First-principles data

## AlN(0001), with NH2 on three in four of the top Al atoms and NH3 on the rest, then modified (NH2 replaced by F: 1.0 per nm²), recoil ejection of AlF from the surface, kick along the outward normal to the group AlF as a whole, which has 3 Al-N bonds to the surface and whose Al lies 2.52 Å below the highest atom, 1.00 nm² cell at 0 K, one trajectory after a recoil of 15.69 eV
r2SCAN molecular dynamics results
remark: may be off, as the trajectory didn't conserve energy well
polar ejection angle θ of AlF(NH₂)₂ at the moment of escape: 23 deg
lateral kinetic energy of AlF(NH₂)₂ as it clears the surface: 0.20 eV
internal kinetic energy E_kin,int of AlF(NH₂)₂ on clearing the surface: 0.82 eV
slab kinetic energy as AlF(NH₂)₂ clears the surface: 2.52 eV
largest substrate-atom displacement u_max at the instant the emitted AlF(NH₂)₂ gets clear: 1.42 angstrom

## reconstructed amorphous SiO₂ surface with free OH, with 5.5 HF/nm² added, recoil ejection of SiF2 from the surface, kick along the outward normal to the group SiF2 as a whole, which has 2 Si-O bonds to the surface and whose Si lies 2.10 Å below the highest atom, 1.45 nm² cell at 0 K, one trajectory after a recoil of 19.89 eV
r2SCAN molecular dynamics results
remark: a learned potential made the glass
polar ejection angle θ of SiF₂O at the moment of escape: 49 deg
lateral kinetic energy of SiF₂O as it clears the surface: 1.75 eV
internal kinetic energy E_kin,int of SiF₂O on clearing the surface: 1.07 eV
slab kinetic energy as SiF₂O clears the surface: 3.44 eV
largest substrate-atom displacement u_max at the instant the emitted SiF₂O gets clear: 1.96 angstrom

## Si0.5Ge0.5(100)-(2×1), with one H on each dimer atom, then modified (added HF: 2.4 per nm²), recoil ejection of F from the surface, kick along the outward normal to the F atom, which has 1 F-Si bond to the surface and is outermost, 1.22 nm² cell at 0 K, one trajectory after a recoil of 5.374 eV
r2SCAN molecular dynamics results
remark: may be off, as the trajectory didn't conserve energy well
polar ejection angle θ of F₃Si at the moment of escape: 39 deg
lateral kinetic energy of F₃Si as it clears the surface: 0.07 eV
internal kinetic energy E_kin,int of F₃Si on clearing the surface: 1.24 eV
slab kinetic energy as F₃Si clears the surface: 0.14 eV
largest substrate-atom displacement u_max at the instant the emitted F₃Si gets clear: 0.16 angstrom